First-principles data

* ordered Hg₀.₅Zn₀.₅Te in P6₃mc: MACE-MPA-0 (machine-learned potential) formation energy per atom -0.32 eV per atom
* molybdenum boride MoB₂ in P6₃/mmc: MACE-MPA-0 (machine-learned potential) formation energy per atom -0.37 eV per atom [measured: MoB2 (hexagonal, P6/mmm): formation enthalpy -0.332 eV/atom (298 K)]
* intermetallic PdPt₂ in P3̄m1: revPBE formation energy per atom -0.02 eV per atom
* yttrium palladium aluminum oxide YPdAlO₄ in I4mm: MACE-MPA-0 (machine-learned potential) formation energy per atom -2.09 eV per atom